{"formula": "YRb2CsBr6", "sg": "P21/c", "xc": "r2SCAN + spin-orbit coupling", "SOC-induced valence-band spin splitting [meV]": 0.00, "α (VB spin splitting) [eV Å]": 0.00, "conduction-band spin splitting [meV]": 0.00, "spin-splitting strength α in the conduction band [eV Å]": 0.00}
{"formula": "Cu6PtRh", "sg": "P4/mmm", "xc": "r²SCAN", "N(E_F) including spin-orbit coupling [per eV per atom]": 0.67, "cohesive energy with SOC [eV atom⁻¹]": 4.27}
{"formula": "SnAlAg3", "sg": "P21/m", "xc": "r²SCAN", "colour parameter L*": 89, "redness (a*)": -1, "color parameter b*": 3, "C* value in CIELAB color space": 3}
{"formula": "Ga2In4Sr", "sg": "Cmmm", "xc": "r²SCAN", "mean Bader charge on strontium atoms [e]": 1.40, "mean Bader charge on indium atoms [e]": -0.08, "mean Bader charge on gallium atoms [e]": -0.55}
{"formula": "BaMgSnAs2", "sg": "Cmc21", "xc": "r2SCAN+rVV10", "atomic volume [Å3/atom]": 29.9}
{"formula": "NbZnBa2O6", "sg": "Fm-3m", "xc": "r²SCAN", "ε_1 at 633 nm": 1.3, "imaginary permittivity ε″ at 633 nm": 0.32}
{"formula": "GdNaP2S6", "sg": "P-1", "xc": "r²SCAN", "number of 5d electrons per gadolinium atom in filled states": 1.7, "number of 4f electrons per gadolinium atom in filled states": 7.1, "band center ε_4f − E_VBM of occupied Gd states [eV]": -4.48, "number of 3p electrons per phosphorus atom in filled states": 2.9, "number of 3p electrons per sulfur atom in filled states": 4.6, "band center ε_3p − E_VBM of occupied S states [eV]": -2.18}
{"formula": "VRh2Cu", "sg": "P4/mmm", "xc": "r²SCAN", "V 3d partial density of states at the Fermi level per eV per V atom": 1.02, "Rh 4d partial density of states at the Fermi level per eV per Rh atom": 0.36, "Cu 3d partial density of states at the Fermi level per eV per Cu atom": 0.12}
{"formula": "V3Ba2HP6O22", "sg": "P-1", "xc": "r2SCAN+U", "bulk modulus divided by modulus of rigidity": 1.88, "speed of sound (longitudinal) [km s⁻¹]": 5.97, "transverse speed of sound [km s⁻¹]": 3.33, "mean acoustic wave velocity [km s⁻¹]": 3.71, "Θ_D [K]": 472, "minimum lattice thermal conductivity [W m⁻¹ K⁻¹]": 1.3}
{"formula": "CuPtRh2", "sg": "R3m", "xc": "r²SCAN", "shortest Rh–Cu bond length [angstrom]": 2.61, "shortest Pt–Cu bond length [angstrom]": 2.65, "nearest-neighbour spacing d(Rh–Rh) [angstrom]": 2.65}
{"formula": "NiY6Se5", "sg": "C2/m", "xc": "r²SCAN", "ratio of absorption cross-section to particle volume for a small sphere suspended in water at wavelengths of 400 to 700 nm [μm²/μm³]": 17, "ratio of absorption cross-section to particle volume for a small sphere suspended in water at wavelengths of 700 to 1350 nm [μm²/μm³]": 11}
{"formula": "Al3AgPt4Y2", "sg": "P-4m2", "xc": "r²SCAN", "shear modulus μ [GPa]": 32.4, "E [GPa]": 90.1, "Poisson's ratio (μ)": 0.39, "density [g/cc]": 10.3, "hydrostatic bulk modulus [GPa]": 135, "elastic anisotropy (universal index)": 1.3}
{"formula": "Hg7Rb2", "sg": "P-3m1", "xc": "r²SCAN", "N(E_F) [per eV per atom]": 0.32}
{"formula": "RhMgCa", "sg": "Pnma", "xc": "r²SCAN", "bulk modulus K [GPa]": 62}
{"formula": "Rb3La2NdTe6", "sg": "C2/m", "xc": "r2SCAN+rVV10 shifted to the HSE06 gap", "n_∞": 2.43, "ε_∞": 5.91, "RI at 589 nm": 2.72, "zero-frequency electronic birefringence Δn(0)": 0.152, "birefringence at 589 nm": 0.264, "direct absorption onset at α = 1 μm⁻¹ [eV]": 2.71}
{"formula": "Pd5Mg2As", "sg": "Pbam", "xc": "r²SCAN", "modulus of the arsenic nuclear quadrupole coupling e²Qq/h [MHz]": 43.3, "highest NQR transition frequency for As [MHz]": 21.7}
{"formula": "In3AsSe3", "sg": "Cm", "xc": "r2SCAN+rVV10", "conduction-band effective mass [mₑ]": 0.11}
{"formula": "MgRbSbSe3", "sg": "P21/m", "xc": "r2SCAN+rVV10", "modulus of the magnesium nuclear quadrupole coupling e²Qq/h [MHz]": 2.61, "highest NQR transition frequency for Mg [MHz]": 0.784, "V_zz(Sb) [×10²¹ V/m²]": -14.0, "EFG asymmetry (Sb)": 0.03, "modulus of the antimony nuclear quadrupole coupling e²Qq/h [MHz]": 183, "highest NQR transition frequency for Sb [MHz]": 55.0}
{"formula": "SnMnK2Br6", "sg": "R-3", "xc": "HSE06", "calculated band gap E_g [eV]": 3.25}
{"formula": "BaSeO4", "sg": "I41/a", "xc": "r2SCAN + spin-orbit coupling", "SOC-induced valence-band spin splitting [meV]": 0.00, "α (VB spin splitting) [eV Å]": 0.00, "conduction-band spin splitting [meV]": 0.00, "spin-splitting strength α in the conduction band [eV Å]": 0.00}
{"formula": "C12H10O2S2", "sg": "P21/c", "xc": "r2SCAN+rVV10", "number of 2p electrons per carbon atom in filled states": 2.8, "band center ε_2p − E_VBM of occupied C states [eV]": -4.63, "number of 1s electrons per hydrogen atom in filled states": 0.7, "band center ε_1s − E_VBM of occupied H states [eV]": -5.31, "number of 2p electrons per oxygen atom in filled states": 4.6, "band center ε_2p − E_VBM of occupied O states [eV]": -3.45}
{"formula": "AlCr3", "sg": "Pm-3n", "xc": "r²SCAN", "average Bader volume per Cr atom [Å3]": 14.8, "average Bader volume per Al atom [Å3]": 13.8}
{"formula": "PdBiSbO6", "sg": "P312", "xc": "r2SCAN shifted to the HSE06 gap", "calculated absorption onset relative to the band gap [eV]": 0.68, "direct absorption onset at α = 10 μm⁻¹ [eV]": 2.72, "linear absorption coefficient (direct transitions, 589 nm) [per μm]": 0.00, "ideal PCE at 0.5 μm absorber thickness (direct transitions only) [%]": 7.5}
{"formula": "Cu4PtHf", "sg": "F-43m", "xc": "r²SCAN", "ratio of absorption cross-section to particle volume for a small sphere suspended in water at wavelengths of 400 to 700 nm [μm²/μm³]": 11, "ratio of absorption cross-section to particle volume for a small sphere suspended in water at wavelengths of 700 to 1350 nm [μm²/μm³]": 9.8}
{"formula": "SbP2O7", "sg": "P21/c", "xc": "HSE06", "calculated lowest direct bandgap [eV]": 4.26, "calculated fundamental gap including spin–orbit effects [eV]": 4.22, "calculated direct band gap with SOC [eV]": 4.26}
{"formula": "CuY3S2", "sg": "Immm", "xc": "r²SCAN", "stiffness matrix element C44 [GPa]": 30.1, "stiffness matrix element C55 [GPa]": 69.2, "stiffness matrix element C66 [GPa]": 31.9}
{"formula": "Hg2Zn2OF6", "sg": "Fd-3m", "xc": "r²SCAN", "average Bader volume per Hg atom [Å3]": 18.4, "average Bader volume per Zn atom [Å3]": 8.3, "average Bader volume per O atom [Å3]": 13.3, "average Bader volume per F atom [Å3]": 12.5}
{"formula": "Cr3W", "sg": "P4/mmm", "xc": "r²SCAN", "mean Bader charge on tungsten atoms [e]": -0.60, "mean Bader charge on chromium atoms [e]": 0.20}
{"formula": "Sr2HCl2F", "sg": "P-4m2", "xc": "r²SCAN", "splitting of the top two valence bands [eV]": 1.29}
{"formula": "RhAuF5", "sg": "C2/c", "xc": "r²SCAN", "mean Bader charge on gold atoms [e]": 1.21, "mean Bader charge on rhodium atoms [e]": 1.73, "mean Bader charge on fluorine atoms [e]": -0.59}
{"formula": "Cu2Ca3Si3", "sg": "Cmcm", "xc": "r²SCAN", "unscreened free-electron (Drude) plasma energy [eV]": 3.14, "unscreened plasma energy (minimum over polarisation directions) [eV]": 1.86, "position of the lowest plasmon resonance [eV]": 13.65, "solar absorptivity of the opaque material [%]": 51, "T_vis of a 10 nm film [%]": 30, "hyperbolic bandwidth [eV]": 0.10}
{"formula": "Tc2AgRbO8", "sg": "C2/m", "xc": "r²SCAN", "conduction-band effective mass [mₑ]": 4.10}